DD-r2SCAN gives S on N's site next to a vacancy of N in wurtzite AlN (P63mc) (in its lowest form at each charge) (remark: not checked against measurements) an acceptor level (-/0) above Ev of 5.43 eV, a pressure dependence of the (0/-1) level above EV, d(ET − EV)/dP of 7 meV/GPa and a pressure derivative of the (0/-1) level depth below the conduction-band minimum of 37 meV/GPa.
optB88-vdW//rev-vdW-DF2 predicts that SiBrN(CH3)2* on Si-terminated Mo5Si3(110) (remark: the same calculation in rev-vdW-DF2 missed its lab check) has an E_form relative to CH4, NH3, SiH4, HBr and H2 gases of -0.69 eV.
HSE06 hybrid DFT gives a lanthanum-for-calcium substitution complexed with the fluorine self-interstitial (La_Ca–F_i) in fluorite CaF2 (most favourable atomic arrangement for each defect charge) (remark: not checked against measurements) a lowest principal elastic dipole moment at charge 0 (positive sign: defect expands the lattice) of 6.7 eV, a median of the three elastic dipole tensor eigenvalues for the defect with charge 0 (positive when the crystal tends to expand) of 7.8 eV and a highest principal component of the elastic dipole tensor, P_max (charge state 0, positive for expansion of the host) of 7.8 eV.
RPBE//rev-vdW-DF2 gives the reaction CH3CH2CH3* → CH3CHCH3* + H* on Al/Cu-terminated η2-CuAl(001) (axes b < c < a) (remark: not checked against measurements) a ΔEr (each adsorbed species calculated separately) of 0.24 eV.